Formula; Case; Method; Remark; net growth per cycle of ruthenium at a deposition temperature of 300 °C [atoms/nm²]; net growth per cycle of ruthenium at a deposition temperature of 400 °C [atoms/nm²]
thermal atomic layer deposition of ruthenium on Ru(10-15) with (ethylbenzene)(1,3-butadiene)ruthenium (EBBDRu) as the precursor and O2 as the co-reactant; doses: 10 Pa for 2 s then 100 Pa for 10 s, with 5 s purges, PhEt: ethylbenzene; a mean-field microkinetic model on optB88-vdW//rev-vdW-DF2 (worse than guessing on published processes); "this model missed its lab check; every site acts as a step edge in the model; the precursor already loosens a ligand as it lands; the model has no sink for the precursor's carbon, so any that stays limits growth; saturation is unsure, as dense layers rebuild the surface; unlimited, CVD-like growth from an endless supply of gas"; 5900; 1700